DFT results

LDA gives As3 Cd2 Ge2 P1 [No. 5] an alloy formation enthalpy from the I-42d parent compounds CdGeP2 and CdGeAs2 of 2.465 meV atom⁻¹.